Calculated properties

Formula & Symmetry & Method & Result \\
\hline
orthorhombic LaN$_{4}$Na$_{2}$Tc & Pmn2$_{1}$, #31 & DFT (r2SCAN) & formation energy relative to the convex hull 8 meV/atom; E$_{coh}$ 4.61 eV/atom; D$_{calc}$ 4.19 g/cm3 \\
trigonal Ba$_{3}$O$_{9}$ScTi$_{2}$ & P-3m1, #164 & DFT (r2SCAN) & computed energy gap 0.00 eV \\